1. OH-terminated m-ZrO₂(1̄11) (4.5 bridging OH nm⁻²), surface Zr atom (bonded to 6 O, and to Cl of the adsorbate; 1.6 Å below the adsorbate-free surface's top heavy atom; one of 2 alike) beside the adsorbed product of the step O-H* + TiCl4 → O-TiCl3* + HCl, θ = 0.75 nm⁻²: HSE06 ΔSCF on r2SCAN+rVV10 geometries (remark: its lab check passed, but had no case like this; the product may have lower forms; less sure for a transition metal in a compound) Zr 3d5/2 CLS relative to the substrate component 0.06 eV
2. bare Si(111), with adatoms and rest atoms (2×2), Zr atom (in Cl3Zr; bonded to 3 Cl, and to 2 Si of the surface) of reacted ZrCl4 (split into Cl3Zr (on Si) and Cl (on Si)), coverage 0.65 per nm²: PBEsol ΔSCF on r2SCAN+rVV10 geometries (remark: not checked against measurements; the real surface's full reconstruction is left out; other products may be lower; less sure, as electrons probably drifted into a level that the hole pulls down; less sure for a transition metal in a compound) Zr 3d5/2 chemical shift referenced to the zirconium atom bonded to 4 Cl in the free ZrCl₄ molecule -3.51 eV